DD-PBE0 on HSE06 geometries gives a Ta dopant on a Si site in zinc-blende SiGe (an ordered alloy, charge -1, spin 1, about Td symmetry, nucleus: Si with 4 Ge at 2.39 to 2.40 Å, 7.87 Å from the atom with the most spin, mean of 12 alike) (remark: the isotropic part lacks core polarization) an isotropic ²⁹Si hyperfine coupling a of -1.97 MHz and an axial ²⁹Si hyperfine coupling b (A∥ = a + 2b) of 0.08 MHz.